ordered BaInAs0.5P0.5 (space group Pmn2_1) was studied in SevenNet-0 (machine-learned potential), where its formation energy from the elements equals -0.8 eV per atom.
Within DFT-HSE06, CoSbTe (space group P2_1/c) (remark: doubtful: it includes the strain energy of another functional's geometry) is found to have a formation energy from the elements of -0.2 eV per atom.
Within vdW-DF3-opt1, Ca5ZnPb3 (space group P6_3/mcm) (remark: doubtful: it includes the strain energy of another functional's geometry) is found to have a formation energy from the elements of -0.5 eV per atom.
MoRh3Zn2 (space group P4/mmm) was studied in r²SCAN+SOC, where its formation energy from the elements equals -0.4 eV per atom.
ordered In2Te0.25Se0.25S0.5 (space group Cm) was studied in DFT-r2SCAN, where its formation energy from the elements equals -0.4 eV per atom.
Within DFT-r2SCAN, Mg3ZnW4O16 (space group C2) is found to have a formation energy from the elements of -2.5 eV per atom.
Sc3HfTi4N8 (space group C2/m) was studied in DFT-PBEsol, where its formation energy from the elements equals -2.0 eV per atom.
SrY2O4 (space group Fd-3m) was studied in MACE-MPA-0 (machine-learned potential), where its formation energy from the elements equals -3.5 eV per atom.
Within r²SCAN-L, Pd8Te (space group I4/mmm) (remark: doubtful: it includes the strain energy of another functional's geometry) is found to have a formation energy from the elements of -0.1 eV per atom.
Hf4Pd2Ag5Au (space group I4mm) was studied in optPBE-vdW, where its formation energy from the elements equals -0.3 eV per atom.
OsAl2B2 (space group P4/mbm) was studied in RPA@r²SCAN, where its formation energy from the elements equals -0.2 eV per atom.
ordered Ni2BiSbAs1.5P0.5 (space group P1) was studied in DFT-PBEsol, where its formation energy from the elements equals -0.2 eV per atom.
Within DFT-r2SCAN, ScInCrWO8 (space group P3m1) is found to have a formation energy from the elements of -2.3 eV per atom.
Within DFT (LDA), Co3Cu2Al8 (space group Cmmm) (remark: doubtful: it includes the strain energy of another functional's geometry) is found to have a formation energy from the elements of -0.4 eV per atom.
YLuCl6 (space group Fm-3m) was studied in PET-MAD-S 1.6 (machine-learned potential), where its formation energy from the elements equals -2.5 eV per atom.
Ag2Cu3F8 (space group C2/m) was studied in DFT-r2SCAN, where its formation energy from the elements equals -1.6 eV per atom.